First-principles data

With HISS, we obtain for a substitutional C atom complexed with a substitutional C atom (C_Si–C_Si) in diamond cubic Si [Fd-3m] (total magnetic moment 1 μB for q = -1 and 0 μB for q = -2) (remark: the pair isn't bound at some charges; from an extrapolated curve; such barriers missed their lab check, and real ones can be far lower) a classical activation energy for hole capture at charge -2, from the CC diagram of 2.28 eV.
Calculations on Si on C's site next to interstitial F in 4H-SiC [P63mc] (on the quasi-cubic site of C, net spin 1 μB at charge +2 and 0 μB at charge +1, in a metastable form at charge +1) with DD-r²SCAN (remark: one charge is never the lowest (negative U); the carrier changes its orbital on the way; from an extrapolated curve; such barriers missed their lab check, and real ones can be far lower) yield a classical electron capture barrier at charge +2 from the configuration coordinate diagram of 1.11 eV and a classical activation energy for hole capture at charge +1, from the CC diagram of 0.02 eV.
With DD-r²SCAN, we obtain for N at the O position complexed with Si at the Ga position (N_O–Si_Ga) in InGaZnO4 [P2/m] (cation-ordered structure, O site coordinated by 2 Ga + 2 Zn, average distance 2.03 Å, total magnetic moment 0 μB for q = +2 and 1 μB for q = +1, metastable configuration for q = +2) (remark: a lower electronic state was found; one vibration describes it poorly; from an extrapolated curve; such barriers missed their lab check, and real ones can be far lower) a classical electron capture barrier at charge +2 from the configuration coordinate diagram of 0.07 eV.
Calculations on Au at the In position (Au_In) in cubic In2O3 (In site, CN = 6 (O), d_avg = 2.19 Å, M = 1 μB (q = +1), 0 μB (q = 0), metastable at q = +1) with DD-r²SCAN (remark: one charge is never the lowest (negative U); the host also self-traps holes; such barriers missed their lab check, and real ones can be far lower) yield a classical activation energy for hole capture at charge 0, from the CC diagram of 0.14 eV and a Marcus barrier for valence-band hole capture by the 0 charge state of 0.06 eV.
Calculations on Y at the Hf position complexed with an O-site vacancy (Y_Hf–V_O) in monoclinic HfO2 (O site type: 3 × Hf at mean 2.08 Å, spin polarization 0 μB at q = -1 and 1 μB at q = -2) with HSE06 (remark: the pair isn't bound at some charges; such barriers missed their lab check, and real ones can be far lower) yield a classical electron capture barrier at charge -1 from the configuration coordinate diagram of 0.13 eV.